DFT results

Crystal & Symmetry & Functional & Result & experiment \\
\hline
zinc-blende AlP & F-43m & DFT-PBE & Poisson's ratio (Voigt–Reuss–Hill average) 0.251; theoretical Vickers hardness (H$_v$, empirical model) 7.354 GPa; isotropic aggregate V$_P$ 7.976 km/s; v$_t$ (polycrystal) 4.601 km/s; Debye temperature Θ$_D$ from the average sound velocity 552.0 K & Vickers hardness = 9.4 GPa (zincblende), Debye temperature = 687 K (300 K) \\
γ′-TiNi$_3$ & - & DFT-PBEsol & Poisson's ratio (Voigt–Reuss–Hill average) 0.286; isotropic aggregate V$_P$ 6.566 km/s; v$_t$ (polycrystal) 3.597 km/s; Debye temperature Θ$_D$ from the average sound velocity 532.8 K & - \\